Calculated properties

## 4H-CSi (P6₃mc, no. 186), Ag_Si defect, 4H structure, hexagonal Si lattice site, charge-neutral, spin moment 3 μ_B per defect, 1×10²⁰ defects per cm³
HSE06 (partly with r2SCAN force constants) + T-matrix and Boltzmann transport results
remark: the same calculation in r2SCAN missed its lab check; leaves out scattering by the defect's spin or reorientation; from a small supercell, whose images affect the defect strongly
mean phonon-defect scattering rate from the mass change alone (2 THz): 0.72 ns⁻¹
mean phonon-defect scattering rate from the mass change alone (3 THz): 5.3 ns⁻¹
mean phonon-defect scattering rate from the mass change alone (4 THz): 33 ns⁻¹
mean phonon-defect scattering rate from the mass change alone (6 THz): 360 ns⁻¹
mean phonon-defect scattering rate from the mass change alone (8 THz): 85 ns⁻¹
mean phonon-defect scattering rate from the mass change alone (12 THz): 64 ns⁻¹

## C (Fd3̄m, no. 227), Nb_C defect, q = +1, Nb relaxed off-site, no electron–phonon scattering, defect density 1e20 cm⁻³
PBEsol (partly with r2SCAN force constants) + T-matrix and Boltzmann transport results
remark: the same calculation in r2SCAN missed its lab check on dopants that give free carriers; from a small supercell, whose images affect the defect strongly
mean phonon-defect scattering rate from the mass change alone (4 THz): 3.3 ns⁻¹
mean phonon-defect scattering rate from the mass change alone (6 THz): 39 ns⁻¹
mean phonon-defect scattering rate from the mass change alone (8 THz): 580 ns⁻¹
mean phonon-defect scattering rate from the mass change alone (12 THz): 130 ns⁻¹
mean phonon-defect scattering rate from the mass change alone (16 THz): 64 ns⁻¹
mean phonon-defect scattering rate from the mass change alone (24 THz): 79 ns⁻¹

## wurtzite AlN (P63mc), Pb on Al's site, charge +1, no free-carrier scattering, 1e20 defects/cm³
HSE06 (partly with r2SCAN force constants) + T-matrix and Boltzmann transport results
remark: the same calculation in r2SCAN missed its lab check on dopants that give free carriers; from a small supercell, whose images affect the defect strongly
mean phonon-defect scattering rate from the mass change alone (2 THz): 11 ns⁻¹
mean phonon-defect scattering rate from the mass change alone (3 THz): 260 ns⁻¹
mean phonon-defect scattering rate from the mass change alone (4 THz): 440 ns⁻¹
mean phonon-defect scattering rate from the mass change alone (6 THz): 80 ns⁻¹
mean phonon-defect scattering rate from the mass change alone (8 THz): 57 ns⁻¹
mean phonon-defect scattering rate from the mass change alone (12 THz): 77 ns⁻¹

## beta-Ga₂O₃, F_O defect, O position with three nearest neighbors, two of them octahedral Ga, defect charge +1, 1E20 defects/cc, scattering by mobile carriers not included
HSE06 (partly with r2SCAN force constants) + T-matrix and Boltzmann transport results
remark: the same calculation in r2SCAN missed its lab check on dopants that give free carriers
mean phonon-defect scattering rate from the mass change alone (1.5 THz): 0.00068 ns⁻¹
mean phonon-defect scattering rate from the mass change alone (2 THz): 0.0024 ns⁻¹
mean phonon-defect scattering rate from the mass change alone (3 THz): 0.0090 ns⁻¹
mean phonon-defect scattering rate from the mass change alone (4 THz): 0.050 ns⁻¹
mean phonon-defect scattering rate from the mass change alone (6 THz): 0.42 ns⁻¹

## Si, Nb_Si defect, charge state -1, 2 unpaired electrons, free-carrier scattering neglected, defect concentration 1 × 10²⁰ cm⁻³
PBEsol (partly with r2SCAN force constants) + T-matrix and Boltzmann transport results
remark: the same calculation in r2SCAN missed its lab check on dopants that give free carriers; leaves out scattering by the defect's spin or reorientation; from a small supercell, whose images affect the defect strongly
mean phonon-defect scattering rate from the mass change alone (1 THz): 0.20 ns⁻¹
mean phonon-defect scattering rate from the mass change alone (1.5 THz): 1.4 ns⁻¹
mean phonon-defect scattering rate from the mass change alone (2 THz): 7.4 ns⁻¹
mean phonon-defect scattering rate from the mass change alone (3 THz): 160 ns⁻¹
mean phonon-defect scattering rate from the mass change alone (4 THz): 54 ns⁻¹
mean phonon-defect scattering rate from the mass change alone (6 THz): 42 ns⁻¹

## OZn, C_O defect, charge q = 0, 2S = 2, n_def = 1×10²⁰ cm⁻³
HSE06 (partly with r2SCAN force constants) + T-matrix and Boltzmann transport results
remark: the same calculation in r2SCAN missed its lab check; leaves out scattering by the defect's spin or reorientation; the change in the bonds probably reaches beyond the atoms calculated; from a small supercell, whose images affect the defect strongly
mean phonon-defect scattering rate from the mass change alone (1.5 THz): 0.0025 ns⁻¹
mean phonon-defect scattering rate from the mass change alone (2 THz): 0.0075 ns⁻¹
mean phonon-defect scattering rate from the mass change alone (3 THz): 0.056 ns⁻¹
mean phonon-defect scattering rate from the mass change alone (4 THz): 0.062 ns⁻¹